* Ru2Fe2Li2O9 in P3c1: DFT (r2SCAN) net spin moment 0.00 Bohr magnetons per atom
* Rh2CuO4 in Pnma: r2SCAN+U net spin moment 0.00 Bohr magnetons per atom
* LiMn2Ti2VO8 in P43212, element: Li: r2SCAN+U computed electronic band gap of the fully Li-deintercalated structure 1.45 eV
* Cu3NiCo2As3 in P2_1/m: r2SCAN+rVV10 mass per unit volume 8.55 g/cm3, ΔE vs. competing phases 43 meV per atom, E_coh 4.19 eV atom⁻¹, electronic DOS g(EF) 0.36 per eV per atom